First-principles data

Formula, Space group, Case, Theory, Remark, Result
Co(CO)(NO)(OH2) → Co(CO)(NO) + H2O (gas phase), -, -, PBE0-D3(BJ)//ωB97X-D3(BJ), not checked against measurements, "bond strength (BDE, 0 K) 0.73 eV"
"amorphous mixed oxide of indium, gallium and zinc in the atomic proportions 1:1:4", -, "In atom (with a share of the trapped electrons; neighbours O at 2.06, 2.06, 2.12 and 2.23 Å; nearest metal Zn at 2.82 Å; 1.92 Å from the defect) at an O vacancy (charge 0; the missing O was bonded to 1 In and 3 Zn; nearest metals Zn at 1.5 Å, Zn at 1.7 Å, In at 1.9 Å, Zn at 2.5 Å and Zn at 3.6 Å)", DFT (r2SCAN), a learned potential made the glass, change in s-orbital occupation in the atomic sphere relative to the same atom in the defect-free structure 0.04
single gas-phase pair of neutral Cl and Sn atoms, -, "lowest potential curve found, separated-atom asymptote set to zero", scalar-relativistic LDA, not checked against measurements, two-body interaction energy at 1.2 Å separation 58.79 eV; two-body interaction energy at 1.3 Å separation 38.38 eV; two-body interaction energy at 1.4 Å separation 24.11 eV; two-body interaction energy at 1.5 Å separation 14.21 eV; two-body interaction energy at 1.6 Å separation 7.411 eV; two-body interaction energy at 1.8 Å separation -0.217 eV
a-Si3N4 with 4.3 NH2/nm² and 4.3 NH/nm², -, "reaction [C5H9O2]* + HfCp(NMe2)3 → NMe2* + [C5H9O2]Hf(C5H5)(NMe2)2 (HfCp(NMe2)3 = (cyclopentadienyl)tris(dimethylamido)hafnium) at a full inhibitor layer of pivalic acid (bound by tBuCOOH + NH2* → C5H9O2* + NH3; 3.4 per nm²), less one molecule per cell,, simulation cell cross-section 1.16 nm²", rev-vdW-DF2//r2SCAN+rVV10, "not checked against measurements; from a constrained structure, not a true saddle; its edge-sharing tetrahedra may be unusually reactive; one patch of a glass that a learned potential made; the slab has a lower form", TS energy relative to separated reactants 3.85 eV; barrier height measured from the adsorbed state 4.61 eV
HCOOH on fluorinated monoclinic HfO2(-111) with 18.3 F/nm², -, "coverage 0.76 × 10¹⁴ cm⁻², molecular state", r2SCAN+rVV10, "the surface is metastable, as it has a lower form; a bond of the surface opens", "shortest bond from adsorbate O to surface Hf 2.20 Å; shortest O-H···F hydrogen bond length, from adsorbate H to acceptor F 1.57 Å; maximum adsorption-induced C–O bond length change -0.057 Å; maximum adsorption-induced O–H bond length change 0.031 Å; maximum adsorption-induced C–H bond length change -0.006 Å"
vanadium on Mo's site in free-standing monolayer 2H-MoS2, -, -, rev-vdW-DF2, -, stable charge state at midgap Fermi level -1 e
rutile SnO2, P42/mnm, "Bi on Sn's site, charge +1, atom: Sn with 6 O at 2.05 to 2.09 Å, 3.2 Å from the defect", r2SCAN ΔSCF, "such values missed their lab check, which had only other elements", Sn 3d core-electron binding energy shift (ΔCEBE) relative to the pristine lattice 0.41 eV; initial-state contribution to the Sn 3d core-level shift relative to the perfect crystal 0.43 eV; core-hole screening component of the tin 3d XPS chemical shift vs. the defect-free crystal -0.02 eV
NiSi, Pnma, "interstitial S, most stable site, S takes a site of Ni and pushes that atom out, S next to 2 Ni and 4 Si, host Ni displaced off the lattice sites, S taken from S2 gas", DFT (r2SCAN), not checked against measurements, solution energy without ZPE correction 2.96 eV; dissolution energy including zero-point vibrational energy 2.99 eV
gas-phase reaction Mo(NtBu)2(OiPr)2 → Mo(NtBu)2(OiPr) + OiPr, -, -, a collision-limit estimate on PBE0-D3(BJ), not checked against measurements, upper bound on log10(k∞/s⁻¹) at 200 °C -20.7; upper bound on log10(k∞/s⁻¹) at 300 °C -13.4; upper bound on log10(k∞/s⁻¹) at 400 °C -8.2
wurtzite GaN containing 16.7 at.% indium relative to total cations, -, "(0001) film, +2% biaxial strain, one Ga40In8N48 SQS", r2SCAN+rVV10, -, average Bader charge of Ga 1.65 e; average Bader charge of In 1.57 e; average Bader charge of N -1.64 e
single gas-phase pair of neutral Te and Ir atoms, -, "lowest-energy state found, separate α and β spatial orbitals", scalar-relativistic r2SCAN, -, ⟨S^2⟩ at 0.4 Å separation 0.76; ⟨S^2⟩ at 0.45 Å separation 0.75; ⟨S^2⟩ at 0.5 Å separation 0.75; ⟨S^2⟩ at 0.6 Å separation 1.45; ⟨S^2⟩ at 0.7 Å separation 0.76; ⟨S^2⟩ at 0.8 Å separation 0.76
NiAl, Pm-3m, "randomly placed interstitial C atoms, 2.8 per 100 lattice sites, begun on the site that a DFT search chose", LDA on PBEsol geometries, the interstitials may not be on their most stable site; many interstitials left their starting site, density of states at the Fermi level 0.36 states/(eV atom)
gas-phase dissociation Se(SiMe3)F → SeF + SiMe3, -, -, B2GP-PLYP-D3(BJ)//ωB97X-D3(BJ), not checked against measurements, "bond strength (BDE, 0 K) 3.33 eV"
"Hf0.5Zr0.5O2 (polar orthorhombic, No. 29) doped with Gd and Ta on 3.12% and 3.12% of the cation sites respectively", -, "fully relaxed, one Hf15Zr15GdTaO64 SQS, uniform switching through the tetragonal P4_2/nmc structure", r2SCAN+rVV10, this method missed its lab check; real films switch at far lower fields, "intrinsic coercive field from the maximum slope of the switching path, forward 13.9 MV/cm; E_c,int from the path's maximum slope, backward direction 13.6 MV/cm"
a-InGaZnO4 (cooling rate 3 K/ps), -, "Zn atom (with a share of the trapped electrons; neighbours O at 1.95, 1.96 and 2.10 Å; nearest metal In at 2.49 Å; 3.08 Å from the defect) at interstitial H (charge -1; as a hydroxyl; nearest metals Ga at 2.3 Å, Zn at 2.5 Å, Zn at 2.6 Å, In at 3.0 Å and Zn at 3.1 Å)", r2SCAN ΔSCF, "not checked against measurements; a learned potential made the glass; it may ionize in a larger cell; metals trap two of the electrons, and in HSE06 such forms are almost never as stable as charge +1; without the cell's charged background, about 0.2 eV higher per unit of positive charge", ΔE_B(Zn 2p) with respect to the pristine-film Zn average -0.06 eV
pseudomorphic Al on bare ZrN(100), -, -, r2SCAN+rVV10, this method missed its lab check on wetting, "incremental formation energy per atom of layer 1 vs. unstrained bulk metal (negative values indicate wetting) 0.00 eV; per-atom energy of added monolayer 2 with the unstrained bulk metal as zero 0.20 eV; per-atom energy of added monolayer 3 with the unstrained bulk metal as zero 0.17 eV; excess surface energy of the monolayer-covered substrate over the bare substrate, bulk-metal reference 0.00 J/m2; E_b(1 ML) = (E_slab + N E_atom − E_ML/slab)/N 3.74 eV"
the reaction cyclo[CH(CH3)CH2CH2CH2CH2]* → cyclo[C(CH3)CH2CH2CH2CH2]* + H* on Rh(211), -, -, r2SCAN+rVV10//rev-vdW-DF2, not checked against measurements; the slab's lower magnetic state isn't used, Δ_rE for separately adsorbed species -0.41 eV
"calcium-doped Hf0.25Zr0.75O2, monoclinic P21/c polymorph, 3.12% cation-site substitution, 1.56% of O sites vacant as compensation", -, "zero external stress, random alloy modelled by one Zr24Hf7CaO63 SQS", DFT-PBEsol, -, average clamped static dielectric constant 19.9; smallest principal component of the clamped static dielectric tensor 16.5; intermediate principal component of the static permittivity tensor (clamped) 20.8; largest principal static dielectric constant at fixed strain 22.4
transition state in the aqueous cleavage of the Si-Cl bond of Si(OH)3-Cl by HF, -, "3 further explicit waters, etchant at 1 mol/L, direct path with no adduct; at this point: Si-F forms, Si-Cl breaks and 2 H transfers", ωB97M-V/SMD//B3LYP-D4, -, Si(central)–Cl(leaving) Wiberg index 0.72; IAO partial charge of the central Si 1.78 e; IAO-derived partial atomic charge on the Cl being displaced -0.46 e; bond order (Wiberg) of the nascent Si–F bond 0.19
RP-type layered perovskite Sr2HfO4, -, "P42/ncm symmetry, relaxed to zero stress, a ≤ b along the ideal RP parent axes", PBEsol on r2SCAN+rVV10 geometries, not checked against measurements, site-averaged aa component of the O Born effective charge tensor -2.60 e; ⟨Z*_bb⟩ of O -2.60 e; average Born effective charge of O along the c axis -2.55 e
(001)-oriented anatase TiO2 after surface hydroxylation (4.7 × 10¹⁴ terminal OH groups/cm²), -, "C atom (in C6H18N3Ti; bonded to 3 H and N; one of 6 alike) of the adsorbed product of the step O-H* + Ti(NMe2)4 → O-Ti(NMe2)3* + HNMe2, adsorbed at a surface density of 0.78 × 10¹⁴ per cm²", r2SCAN ΔSCF on r2SCAN+rVV10 geometries, not checked against measurements; the real surface's full reconstruction is left out; the product may have lower forms, ΔE_B(C 1s) relative to C bound to 3 H and N in TDMAT vapor -0.24 eV; initial-state part of the C 1s shift (relative to C bonded to 3 H and N in gaseous Ti(NMe2)4) 0.71 eV; final-state (screening) part of the C 1s shift (relative to C bonded to 3 H and N in gaseous Ti(NMe2)4) -0.95 eV
"(001)-(2×1) surface of Si0.5Ge0.5, hydrogen-terminated away from the reaction site", -, "reaction Cl* + H* → HCl(g) (recombinative desorption) at neighbouring atoms of two dimers in one row (Si-Cl and Si-H), periodic surface cell, 2.46 nm²", RPBE//r2SCAN+rVV10, not checked against measurements; one random arrangement of the alloy, reaction energy including product desorption 2.78 eV; reaction energy with products still adsorbed 2.81 eV; energy cost of desorbing the gaseous product from the surface -0.03 eV
Al(CH3)I2 adsorbed on the Mo(110) surface, -, -, rev-vdW-DF2, "this method missed its lab check; a bond is so stretched that an adsorbate may be little more than its pieces; a pose with a barely broken bond is lower; some starts fell apart, so it may be short-lived", "surface binding energy of the adsorbate, E_b (negative if bound) -4.16 eV; formation energy w.r.t. Al(s) + CH4(g) + HI(g) + H2(g) -5.46 eV"
InAs (indium(III) arsenide), -, "Cl at the As position (Cl_As), charge state +2, free-carrier scattering neglected, defect concentration 1 × 10²⁰ cm⁻³", PBEsol (partly with r2SCAN force constants) + T-matrix and Boltzmann transport, the same calculation in r2SCAN missed its lab check on dopants that give free carriers; the defect's scattering is probably a little low; the host's gap nearly or wholly closes in this functional, mean phonon-defect scattering rate τ⁻¹ at a frequency of 0.5 THz 0.35 ns⁻¹; mean phonon-defect scattering rate τ⁻¹ at a frequency of 1 THz 16 ns⁻¹; mean phonon-defect scattering rate τ⁻¹ at a frequency of 1.5 THz 54 ns⁻¹; mean phonon-defect scattering rate τ⁻¹ at a frequency of 2 THz 33 ns⁻¹